crystal, space group, case, functional, remark, result
cubic Mo3Si (trimolybdenum silicide), No. 223, "freestanding [110]-oriented nanowire, 0.43 nm in diameter,, modeled as a periodic Mo5Si2 cell of 7 atoms", r²SCAN, -, broken-bond fraction of the ideal bulk-truncated structure (bulk bonds ≤ 3.28 Å) 62 %; fraction of atoms with CN < CN_bulk in the ideal bulk-truncated structure 100 %
HfSiO4, I41/amd, Na on Si's site, r²SCAN, -, nearest-neighbor Na-O distance (charge state -2) 1.98 angstrom; sodium displacement from the lattice site in the -2 charge state 0.42 angstrom; nearest-neighbor Na-O distance (charge state -3) 1.95 angstrom; sodium displacement from the lattice site in the -3 charge state 0.01 angstrom
"thermal ALD of Ni on Ni(111) from NiCp(NO), then O2", -, "doses: 10 Pa for 2 s then 100 Pa for 10 s, with 5 s purges", a mean-field microkinetic model on rev-vdW-DF2 (worse than guessing on published processes), "this model missed its lab check; the growth of metal is probably false, as such processes give oxides; may miss an oxide, with no Hubbard U; the model has no sink for the precursor's carbon, so any that stays limits growth; saturation is unsure, as dense layers rebuild the surface; no growth of Ni, with solid C favoured; that may be false, as this functional puts deposition too far uphill", net Ni loading per cycle at T = 200 °C 0.0066 atoms/nm²
Si–N bond cleavage in SiF3-N(CH3)2 (a cluster model of SiCN) by HF together with H3O⁺ in aqueous solution, -, associative route in 1 M pre-associated etchant with 3 extra explicit solvent waters, ωB97M-V/C-PCM//B3LYP-D4, this method missed its lab check, "G_rel of the reactant complex (RC) at 25 °C, with the infinitely separated reactants set to zero 32.8 kJ/mol; ΔG_TS1 vs. isolated reactants (Si–F bond making plus 2 H transfers, T = 25 °C) 33.7 kJ/mol; ΔG for forming the first intermediate, an adduct, from the separate reactants at 25 °C -64.1 kJ/mol; Gibbs free energy of TS2 (Si–O bond formation) relative to the separated reactants at 25 °C -47.3 kJ/mol; ΔG(separated reactants → adduct Int2) at 25 °C -63.5 kJ/mol; TS3 free energy vs. free reactants (H transfer with Si-N bond rupture, 25 °C) 12.9 kJ/mol"
"hydroxylated monoclinic HfO2(-111), with 2.3 terminal OH and 2.3 bridging OH per nm²", -, "band of the Hf-O stretch of OH bonded to Hf (one mode per cell) at the reacting site before the step O-H* + Si2Cl6 → O-Si(SiCl3)Cl2* + HCl (SiCl3 = trichlorosilyl), 1.3 nm² cell", GGA-PBEsol, "such values missed their lab check in r2SCAN+rVV10; less sure, as it couples to atoms that were held", harmonic vibrational frequency 513 cm⁻¹
alpha-quartz silicon dioxide, -, "Hf replacing Si adjacent to N replacing O, ground-state structure at each charge state q", HSE06, the supercell may bias an open shell's anisotropy; depends on the cell's size; not checked against measurements, "lowest principal value of the elastic dipole tensor for q = +2, EF = E_VBM (positive = expansive) -22.8 eV; intermediate principal value of the elastic dipole tensor (positive = expansive) for charge state +2, Fermi level at the VBM 3.1 eV; largest principal elastic dipole component, q = +2, Fermi level referenced to and set at the VBM (positive sign for lattice dilation) 14.4 eV"
"SiH3OC(CH3)(CHC(CH3)(O))* → acac* + SiH3* step on NiSi(010) (Ni/Si termination, axes b < a < c)", -, acac: acetylacetonate, harmonic transition-state theory on r2SCAN+rVV10//rev-vdW-DF2, the same calculation in rev-vdW-DF2 missed its lab check on barriers, log10 of the reactive sticking coefficient at 300 °C 0.0
α-Al2O3, R-3c, "Mg on Al's site next to Si on Al's site, charge +1, spin 1/2, about C1 symmetry, nucleus: Al with 6 O at 1.83 to 2.05 Å, 2.05 Å from the atom with the most spin", PBEsol on HSE06 geometries, -, aluminum-27 nuclear quadrupole coupling eQV_zz/h 2.71 MHz; spin density integrated over the atom's Voronoi cell -0.003 electrons
tetragonal ordered Mg0.5Zn0.5Se, No. 115, "Cr replacing Zn, ordered alloy", r2SCAN+rVV10 with HSE06 band edges, such peaks were too low in GaN; this method missed its lab check on levels, peak photon energy emitted if electron capture by the +1 charge state is radiative 1.53 eV
pristine NiAl(110), -, "ordered monolayer of the phosphonic acid C10H6F17O3P (R-PO(OH)2 → RPO3* + H2, R = 1H,1H,2H,2H-perfluorodecyl), 1-molecule cell, 2.89 molecules/nm²", rev-vdW-DF2, -, gauche defect count of the molecular tails 0 per cell; avg. no. of bonds to substrate 4 per molecule; bond length ⟨r(O_mol–Al_surf)⟩ 1.90 angstrom; molecule–substrate bond length d(O–Ni) 2.06 angstrom
reaction AlH(CH3)2* → Al(CH3)2* + H* on Al-terminated RuAl(100) precovered with 1.9 chd per nm², -, "1.61 nm² cell, chd: 1,3-cyclohexadiene", optB88-vdW//rev-vdW-DF2, the same calculation in rev-vdW-DF2 missed its lab check on clean surfaces' barriers; the program warned about an electronic state, "intrinsic activation energy of the surface step, from the adsorbed reactant 1.02 eV; reverse activation energy relative to the separately adsorbed products 0.32 eV; transition-state energy relative to the gas-phase reactant -1.05 eV"
quartz-type germanium oxide, -, "interstitial H, N↑ − N↓ equivalent to 0 μB at q = +1 and 1 μB at q = 0", r²SCAN, one charge is never the lowest (negative U), ΔQ (+1/0) 6.10 amu^½ Å; maximum ionic displacement between the +1 and 0 charge states 0.47 angstrom
interstitial H in amorphous In-Ge oxide (In:Ge = 5:1), -, "18 sampled sites that can trap electrons, Fermi level at the conduction band minimum", HSE06, a learned potential made the glass; not checked against measurements, site fraction with stable q = +1 100 %
cubic Al3Sc (scandium trialuminide), No. 221, "randomly distributed Ge_Al substitutional defects, mean over directions with stationary atoms, defect-to-lattice-site ratio 12.0:100, or 16% of the aluminum positions", r2SCAN + Kubo-Greenwood on PBEsol geometries, -, residual (zero-temperature) resistivity 24.3 micro-ohm cm; ratio of residual resistivity ρ0 to defect content 2.0 μΩ cm per % of sites
monolayer of WSe2, -, "one impact of a neutral 25 eV Kr atom, incident along the normal, aimed at a point 0.1 Å from the highest W atom, on a line that passes 1.84 Å from Se at the top and 1.87 Å from Se at the top, slab at 0 K, depths below the host's highest atom, negative above it", r2SCAN molecular dynamics, "one trajectory, not a mean", Ek(slab) after 78.8 fs 8.48 eV; Ek(slab) after 114.7 fs 5.78 eV; Ek(slab) after 141.5 fs 5.18 eV; Ek(slab) after 164.7 fs 8.84 eV; Ek(slab) after 186.3 fs 13.36 eV; Ek(slab) after 228.3 fs 9.83 eV
amorphous oxide of Ga and Zn in the atomic ratio 5:1, -, "60 Ga atoms, quenched, defect-free, sample ID 4", r²SCAN, not checked against measurements; a learned potential made the glass, "σ of the initial-state Ga 1s CLS over atoms 0.23 eV; most negative deviation of the initial-state gallium 1s binding energy from its mean -0.57 eV; maximum ΔEB(Ga 1s) (initial-state, relative to the atoms' mean) 0.66 eV"
O vacancy in amorphous In–Ga–Zn–O with a cation ratio In:Ga:Zn of 2:1:2, -, "structure 1, 161 atoms per cell", HSE06 (relaxed in HSE06), a learned potential made the glass; not checked against measurements; corrected for the glass's own relaxation, "Em (long-range, from the deepest site), q = +2 1.59 eV"
amorphous phase of In-Ga-Zn-O with 2:3:1 cation stoichiometry, -, "In atom (bonded to 4 O; 3.12 Å from the defect) at an O vacancy holding two H (charge +2; as one H on metal and a hydroxyl; the missing O was bonded to 1 In and 2 Ga; nearest metals Ga at 1.9 Å, In at 2.1 Å, Ga at 2.5 Å, In at 3.1 Å and Ga at 3.5 Å)", HSE06 on r2SCAN geometries, "such values missed their lab check, which had only other elements; a learned potential made the glass", ¹¹⁵In nuclear quadrupole coupling constant (C_Q) 206 MHz
La on Hf's site near the interface of amorphous HfO2 on amorphous InGaZn4O7, -, "0.8 Å into the amorphous HfO2 from interface 1, at a site bonded to 5 O", TASK, one site in one model; a metastable level in HSE06; involves a charge at which the stack's own anions bond to each other; the same calculation in HSE06 missed its lab check, (+1/0) charge transition level above the a-InGaZn4O7 VBM 1.14 eV
single palladium solute atom on a substitutional site 5.2 Å below the (110) surface of rhodium, -, -, rev-vdW-DF2, this method missed its lab check on pure metals, "E_sub (Pd replacing Rh, solid Pd and Rh as references) 0.28 eV"
pristine Al(111), -, "band of the C-C stretch of CH bonded to two C (mixed with the bend of CH bonded to two C; the 3rd highest in wavenumber of 4 such; one mode per cell) at the reacting site after the step RuCp2 → Ru(C5H5)* + C5H5*, 1.1 nm² surface cell", rev-vdW-DF2, not checked against measurements; the product may have lower forms, "infrared intensity I⊥ (per cell, field perpendicular to the surface plane) 0.2 km/mol"
gas-phase ligand exchange WH2Cp2 + Al(C2H5)3 → WH(C2H5)Cp2 + AlH(C2H5)2, -, -, ωB97M-V//ωB97X-D3(BJ), not checked against measurements, molar reaction enthalpy ΔrH at T = 298 K 62.2 kJ/mol; molar Gibbs energy change on reaction at 100 °C and a pressure of 1 bar 63.9 kJ/mol; molar Gibbs energy change on reaction at 200 °C and a pressure of 1 bar 63.6 kJ/mol; molar Gibbs energy change on reaction at 300 °C and a pressure of 1 bar 63.3 kJ/mol; molar Gibbs energy change on reaction at 400 °C and a pressure of 1 bar 62.8 kJ/mol
CaF2 surface with (111) orientation, -, "reaction Ca* + 2 F* + Ga(NMe2)3(g) → Ca vacancy + CaF(NMe2)(g) + GaF(NMe2)2(g) at a top Ca atom (originally bonded to 7 F), 1.52 nm² supercell", rev-vdW-DF2//r2SCAN+rVV10, r2SCAN+rVV10 missed its lab check on which materials etch, overall reaction energy per removed atom 6.85 eV
C, Fd-3m, interstitial Zn, DD-RSH-CAM, a lower state may be missing; a further charge may be stable; this method missed its lab check, "maximum stable charge state, q_max 2 e; minimum stable charge q_min -2 e"
amorphous oxide of In and Ga in the atomic ratio 1:2, -, "In atom (bonded to 5 O; 2.89 Å from the defect) at an O vacancy holding one H (charge -1; as H on metal; the missing O was bonded to 1 In and 2 Ga; nearest metals Ga at 1.7 Å, Ga at 1.9 Å, In at 2.2 Å, In at 3.2 Å and Ga at 3.5 Å)", LAK on r2SCAN geometries, "such values missed their lab check, which had only other elements; a learned potential made the glass; the structure isn't a minimum in HSE06; metals trap two of the electrons, and in HSE06 such forms are almost never as stable as charge +1", ¹¹⁵In nuclear quadrupole coupling constant (C_Q) -158 MHz
pristine β-Si3N4(0001), -, "C atom (bonded to 3 H and Si; one of 3 alike) of intact adsorbed SiMe3(NMe2), adsorbate coverage of 0.67 per nm²", r2SCAN ΔSCF on r2SCAN+rVV10 geometries, "not checked against measurements; the surface is metastable, as it has a lower form; at best metastable, as a reacted form is lower", C 1s core-level shift relative to C bonded to 3 H and one Si in gas-phase SiMe3(NMe2) 0.46 eV
gaseous OPh, -, name: phenoxyl radical, G0W0@ωB97X-D3(BJ)//ωB97X-D3(BJ), not checked against measurements, "vertical ionization energy from occupied level 19 (counted from the HOMO, degenerate levels as one) 24.5 eV; vertical ionization energy from occupied level 20 (counted from the HOMO, degenerate levels as one) 26.9 eV; vertical ionization energy from occupied level 21 (counted from the HOMO, degenerate levels as one) 31.1 eV; vertical ionization energy from occupied level 22 (counted from the HOMO, degenerate levels as one) 31.7 eV"
"breaking of the In-N bond in a cluster model of InN, In(OH)2(H2O)-NH2, on reaction with OH⁻ in the aqueous phase", -, "hydrolysis reaction, 3 additional explicit waters, etchant concentration 1 mol/L", PBE0-D3(BJ)/SMD//B3LYP-D4, this method missed its lab check; includes the metal's uptake of water; the metal may hold too few waters, Gibbs free energy of the product complex relative to the separated reactants at 25 °C 7.9 kJ/mol
cubic BN (boron nitride), No. 216, "S replacing N adjacent to a missing N atom, charge +1, spin 1/2, about Cs symmetry, nucleus: N with 4 B at 1.54 to 1.56 Å, 3.15 Å from the atom with the most spin, mean of 2 alike", PBEsol on HSE06 geometries, "a lower, rearranged state exists", isotropic hyperfine parameter A_iso of ¹⁴N 9.98 MHz; ¹⁴N anisotropic hyperfine constant b (A∥ = a + 2b) 1.24 MHz; quadrupolar coupling constant CQ for nitrogen-14 -0.22 MHz; spin density integrated over the atom's Voronoi cell 0.021 electrons
a bilayer of GaSe-type Ga2SSe (Se-Ga-Ga-S from the bottom) on GaSe in AbbA CbbC stacking, -, "sites lettered from the bottom, anions in capitals, strained to a common lattice", LDA, not checked against measurements, calculated band gap Eg 1.66 eV
amorphous Ga-Zn oxide (Ga:Zn = 1:5), -, "Zn atom (neighbours O at 1.86, 1.94, 2.19 and 2.26 Å; nearest metal Zn at 2.84 Å; 2.59 Å from the defect) at interstitial H (charge +1; as a hydroxyl; nearest metals Zn at 2.5 Å, Ga at 2.5 Å, Zn at 2.5 Å, Zn at 2.6 Å and Zn at 2.7 Å)", r²SCAN, such values missed their lab check; a learned potential made the glass, ⁶⁷Zn quadrupole coupling constant (C_Q) -38.6 MHz; electric-field-gradient (EFG) asymmetry η 0.85
Mo, Im-3m, "step along [010] on the (100) surface, unreconstructed, one layer high, from the vicinal (701) surface with terraces 10.9 Å wide", r2SCAN+rVV10 on rescaled PBEsol geometries, this method missed its lab check; not converged with the slab's thickness or the k-mesh, ledge formation energy per edge repeat unit 16 meV